Computed values

When an O atom (bonded to 1 In, 2 Ga and 1 Zn; to 1 In, 1 Ga and 1 Zn without the defect; 3.50 Å from the defect) at an O vacancy holding one H (charge +1; as H on metal; the missing O was bonded to 1 In, 2 Ga and 1 Zn; nearest metals Ga at 2.0 Å, Ga at 2.2 Å, Zn at 2.2 Å, In at 2.6 Å and Ga at 2.9 Å) in amorphous In-Ga-Zn-O (In:Ga:Zn = 2:3:1) is calculated with r²SCAN (remark: such values missed their lab check; a learned potential made the glass; includes a lasting rearrangement of the glass; the sign means little, as η is near 1), the ¹⁷O QCC (C_Q) is -2.68 MHz and the η_Q is 0.97. We ran scalar-relativistic r2SCAN on a two-atom system of uncharged Sr and Nb in free space (best candidate found for the electronic ground state) and found that its highest occupied one-electron energy level at an internuclear separation of 1.3 Å is -3.55 eV, its highest occupied one-electron energy level at an internuclear separation of 1.4 Å is -2.90 eV, its highest occupied one-electron energy level at an internuclear separation of 1.5 Å is -2.88 eV, its highest occupied one-electron energy level at an internuclear separation of 1.6 Å is -2.72 eV, its highest occupied one-electron energy level at an internuclear separation of 1.8 Å is -2.59 eV and its highest occupied one-electron energy level at an internuclear separation of 2 Å is -3.37 eV. We ran detailed balance with unit sticking on r2SCAN+rVV10//rev-vdW-DF2 on Mo((CH3)3CN)2(N(CH3)2)2 adsorbed on Mo(111) (remark: the same calculation in rev-vdW-DF2 missed its lab check on binding energies; some starts fell apart, so it may be short-lived) and found that its log10 of the desorption rate constant in s⁻¹ at 200 °C is -35.5, its log10 of the desorption rate constant in s⁻¹ at 300 °C is -25.1 and its log10 of the desorption rate constant in s⁻¹ at 400 °C is -17.8. We ran HSE06+rVV10 on r2SCAN+rVV10 geometries on one Pb atom on a free-standing pristine PtSe2 monolayer with the octahedral 1T structure (remark: not checked against measurements) and found that its penetration barrier through the sheet from the landing site is 2.83 eV and its E_b for penetration through the sheet, from the most stable site is 3.26 eV.